DFT results

Task: estimate the PBEsol result for TiVMnRu [No. 99].
Answer: D(E) averaged from about 0.2 eV below to about 0.2 eV above EF 0.302 states/eV per atom and avg. Fermi velocity vF 4.279 10⁵ m/s

Q: What does PBE give for CoCuAl4 [R-3m]?
A: The D(E) averaged from about 0.2 eV below to about 0.2 eV above EF is 0.485 states/eV per atom.

Task: estimate the r2SCAN result for NiAs-type MoN (+2.4% [0001] uniaxial strain).
Answer: D(E) averaged from about 0.2 eV below to about 0.2 eV above EF 0.482 states/eV per atom and avg. Fermi velocity vF 6.915 10⁵ m/s

Q: What does PBE give for Zr₂OsCu [No. 123] (uniaxial ε_[110] = +1.6%, ε⊥ = 0) (remark: doubtful: the differences between the cells may be largely numerical noise or rounding)?
A: The D(E) averaged from about 0.2 eV below to about 0.2 eV above EF is 0.820 states/eV per atom and the avg. Fermi velocity vF is 3.205 10⁵ m/s.

Task: estimate the r2SCAN result for MoTiS₄ [No. 115].
Answer: D(E) averaged from about 0.2 eV below to about 0.2 eV above EF 0.180 states/eV per atom, DOS spin polarization near EF 92.87 % and max. atomic spin moment ms 1.576 μ_B

Task: estimate the r2SCAN+rVV10 result for Co₃Fe [No. 221].
Answer: D(E) averaged from about 0.2 eV below to about 0.2 eV above EF 0.568 states/eV per atom, avg. Fermi velocity vF 5.194 10⁵ m/s, DOS spin polarization near EF -58.51 % and max. atomic spin moment ms 2.811 μ_B

Q: What does PBEsol+D3(BJ)+SOC give for AgCuAl [No. 44] (under 3 GPa pressure)?
A: The D(E) averaged from about 0.2 eV below to about 0.2 eV above EF is 0.221 states/eV per atom and the avg. Fermi velocity vF is 10.97 10⁵ m/s.

Task: estimate the PBEsol result for NbSi₃C₄ [No. 115].
Answer: D(E) averaged from about 0.2 eV below to about 0.2 eV above EF 0.342 states/eV per atom, Voigt–Reuss–Hill shear modulus 94.02 GPa, aggregate Young's modulus Y (VRH) 245.4 GPa, elastic stiffness c11 416.4 GPa, elastic stiffness c12 52.29 GPa and elastic stiffness c13 152.8 GPa

Q: What does PBEsol give for Cd₅Se₄Te [No. 12] (under 0.5 GPa pressure)?
A: The D(E) averaged from about 0.2 eV below to about 0.2 eV above EF is 0.228 states/eV per atom.

Task: estimate the PBE result for NiPd [No. 187].
Answer: D(E) averaged from about 0.2 eV below to about 0.2 eV above EF 1.933 states/eV per atom, DOS spin polarization near EF -82.72 % and max. atomic spin moment ms 0.835 μ_B

Task: estimate the PW91 result for MoCo₂Al [No. 123].
Answer: D(E) averaged from about 0.2 eV below to about 0.2 eV above EF 1.209 states/eV per atom, avg. Fermi velocity vF 2.300 10⁵ m/s and DOS spin polarization near EF -10.81 %

Task: estimate the r2SCAN result for BaSrIn₆ [No. 225] (remark: doubtful).
Answer: D(E) averaged from about 0.2 eV below to about 0.2 eV above EF 0.510 states/eV per atom